DFT results

intermetallic RuIr3 in P4/mmm, neutral vacant ruthenium site, 32 atoms/cell | PBEsol | electronic density of states near the Fermi level (within about 0.4 eV): 0.954 states/eV per atom
intermetallic Mg2Au3Bi in P4/mmm, germanium replacing bismuth, on 1 of 4 sublattice sites | r2SCAN | electronic density of states near the Fermi level (within about 0.4 eV): 0.351 states/eV per atom
potassium cobalt sulfide (K2CoS2) in Ibam, strontium replacing potassium, on 1 of 12 sublattice sites | PBEsol (remark: not the ground state) | electronic density of states near the Fermi level (within about 0.4 eV): 0.576 states/eV per atom | spin polarization near EF: -76.20 % | total spin moment ms of the cell: 17 Bohr magnetons | highest spin magnetic moment among all atomic sites: 2.155 Bohr magnetons
Au2V4CN in P-3m1, silicon replacing carbon, on 1 of 4 sublattice sites | r2SCAN-L | electronic density of states near the Fermi level (within about 0.4 eV): 0.767 states/eV per atom
intermetallic Pd3In7 in Im-3m, magnesium replacing palladium, on 1 of 12 sublattice sites | HSE06 | electronic density of states near the Fermi level (within about 0.4 eV): 0.189 states/eV per atom
hafnium titanium gallium antimonide (Hf3Ti7Ga3Sb3) in P-62m, neutral hafnium on the gallium site, 32 atoms/cell | r2SCAN | electronic density of states near the Fermi level (within about 0.4 eV): 0.768 states/eV per atom
intermetallic V2Ir3Al in P4/mmm | BEEF-vdW | electronic density of states near the Fermi level (within about 0.4 eV): 0.815 states/eV per atom
intermetallic RhAuCuZn in F-43m, neutral vacant zinc site, 32 atoms/cell | r2SCAN+D3(BJ) | electronic density of states near the Fermi level (within about 0.4 eV): 0.416 states/eV per atom